Calculated properties

BaCaH4 in P21/c, no. 14, (010) surface / DFT-r2SCAN / E_vac − E_VBM: 4.54 eV
LiZn3GaO5 in Pna21, no. 33, (120) surface / DFT-r2SCAN / E_vac − E_VBM: 5.77 eV
RhTaO4 in I41md, no. 109, (100) surface / r2SCAN+rVV10 / E_vac − E_VBM: 6.36 eV
Mg4Zn3O7 in P63, no. 173, (10-10) surface / DFT-r2SCAN / E_vac − E_VBM: 6.14 eV
Gd2FeSbO7 in Imma, no. 74, (010) surface / r2SCAN+U / E_vac − E_VBM: 5.52 eV
NaSbTe2 in R-3m, no. 166, (10-14) surface / r2SCAN+rVV10 / E_vac − E_VBM: 4.71 eV
Ru(N2)2(CN)2 in Fmm2, no. 42, (100) surface / DFT-r2SCAN / E_vac − E_VBM: 5.42 eV
LiAgZn4Al2O8 in Pc, (010) surface / DFT-r2SCAN / E_vac − E_VBM: 5.75 eV
BaAg2SnS4 in I222, no. 23, (100) surface / r2SCAN+rVV10 / E_vac − E_VBM: 5.56 eV
LiCuSnTe2 in Pnma, no. 62, (101) surface / r2SCAN+rVV10 / E_vac − E_VBM: 4.09 eV
LaAsO4 in I41/amd, no. 141, (100) surface / DFT-r2SCAN / E_vac − E_VBM: 7.43 eV
Li4WO5 in C2/c, (111) surface / DFT-r2SCAN / E_vac − E_VBM: 5.67 eV